DFT results

gas-phase reaction SnH3I → SnH2I + H by PBE0-D3(BJ) → interatomic distance from tin to the hydrogen atom of the leaving ligand in the reactant 1.703 Å, Σ(Wiberg-Mayer bond orders) to the leaving ligand 0.93, relaxed force constant of the breaking bond 224 N/m, Bader charge of the leaving ligand in the reactant -0.32 e, ΔE_elec for dissociation into unrelaxed fragments 309 kJ mol⁻¹
the gas-phase reaction SnH3Br → SnH2Br + H by PBE0-D3(BJ) → interatomic distance from tin to the hydrogen atom of the leaving ligand in the reactant 1.702 Å, Σ(Wiberg-Mayer bond orders) to the leaving ligand 0.93, relaxed force constant of the breaking bond 226 N/m, Bader charge of the leaving ligand in the reactant -0.32 e, ΔE_elec for dissociation into unrelaxed fragments 312 kJ mol⁻¹